DFT results

PBEsol run on ordered W0.5Mo0.5S1.5Se0.5 in Cm, No. 8 finished: computed minimum vertical band gap = 1.294 eV
PBEsol run on ordered Sn0.25Si0.75 in P-3m1, No. 164, (10-10)-plane biaxial strain: -1% finished: length of lattice vector c = 13.20 Å, theoretical density = 3.671 g/cm3, average nearest-neighbor distance = 2.402 Å, shortest center-to-vertex distance in the Si coordination polyhedron = 2.342 Å, longest Si–neighbour distance in the first coordination sphere = 2.579 Å, ε⊥ (normal to the (10-10) plane) = 0.648 %
PBEsol run on CrN in I4/mmm, +1.5% shear strain between [110] and [001] finished: net spin moment = 0.0 Bohr magnetons per atom
EAM (force field) run on intermetallic Au2NiAg in F-43m, No. 216 (remark: doubtful: the cell is unstable against strain in DFT) finished: elastic tensor component C11 = 120.4 GPa, elastic tensor component C12 = 141.4 GPa, elastic tensor component C44 = 52.90 GPa
MACE-MPA-0 (machine-learned potential) run on NbOTe in Cmmm, No. 65 finished: average volume per atom = 19 Å³/atom
SevenNet-l3i5 (machine-learned potential) run on titanium tantalum niobium carbide (TiTa2NbC4) in Cm, No. 8, (010)-plane biaxial strain: -3% finished: average volume per atom = 11 Å³/atom
PBE+D3(BJ) run on vacancy-ordered double perovskite potassium hexabromostannate in Fm-3m, No. 225 finished: computed minimum vertical band gap = 1.115 eV
GFN1-xTB (tight binding) run on Cu in Fm-3m finished: polycrystalline shear modulus in the Voigt-Reuss-Hill approximation = 17.79 GPa, aggregate Young's modulus Y (VRH) = 49.33 GPa, elastic tensor component C11 = 86.64 GPa, elastic tensor component C12 = 65.00 GPa, elastic tensor component C44 = 24.83 GPa [expt.: shear modulus = 45.5 GPa (polycrystal, 293 K), Young's modulus = 130 GPa (fcc, 298 K), C11 = 176.2 GPa (single crystal, extrapolated to 0 K), C12 = 121 GPa (fcc, single crystal, 298 K), C44 = 75 GPa (from elastic measurements)]
optB88-vdW run on β-strontium cyanamide finished: hole effective mass mh* harmonically averaged over directions = 0.867 m_0
PBEsol run on zinc hafnium phosphide (ZnHfP2) in R3m, No. 160 finished: enthalpy of formation = -0.3 eV atom⁻¹
PET-MAD-S 1.6+D3(BJ) (machine-learned potential) run on Hf3S4Se2 in P3m1 finished: polycrystalline shear modulus in the Voigt-Reuss-Hill approximation = 19.36 GPa, aggregate Young's modulus Y (VRH) = 48.35 GPa, energy relative to the P-3m1 ordering with 17% unlike pairs = -0.681 meV per atom
PBE run on ordered YSc0.5In0.5N2 in R-3m, No. 166, (10-10)-plane biaxial strain: +3% finished: hole effective mass mh* harmonically averaged over directions = 0.437 m_0, energy relative to the unstrained structure = 23.30 meV per atom, average in-plane normal stress (+ tensile, − compressive) = 8.734 GPa
PBEsol run on ordered In0.6Al0.4P in R3m, No. 160, +1.6% uniaxial strain parallel to [0001] finished: energy relative to the unstrained structure = 2.243 meV per atom, longitudinal stress in uniaxial tension (+) or compression (−) = 1.950 GPa
HSE06 run on rhombohedral KNbO3 in R3m, +1% biaxial strain in the (0001) plane finished: computed electronic band gap = 4.0 eV
PBE run on CsAlSiO4 in P63 finished: average electron effective mass = 0.44 m_0
PBEsol+D3 run on gold mercury lead antimonide (AuHgPbSb2) in Cm, No. 8 finished: electronic DOS in a window of about ±0.2 eV centered on the Fermi energy = 0.389 states/eV per atom